[DFT-HSE06] a Si dangling bond (backed by three O) near the interface of SiO2 on the polar faces of 4H-SiC, 4.6 Å into the amorphous SiO2 from interface 1, the Si face, (0001), of 4H-SiC against SiO2, total charge 0, reaction: Si-H + HCl → Si-Cl + H2 (remark: one path at one site in one model; an end point may not be fully relaxed; not checked against measurements): forward barrier = 1.62 eV
[DFT-r2SCAN] silicon dangling bond back-bonded to three silicon atoms near the interface of SiO2 with Si(001) (model #3), 0.8 Å into the Si from interface 2, total charge +1, reaction: Si-H + H on an anion → bare Si + H2 (remark: one path at one site in one model; the H2 is bound to the site; the reactants have a lower arrangement; the same calculation in HSE06 missed its lab check): forward barrier = 0.18 eV, reaction energy (final less initial state) = -0.02 eV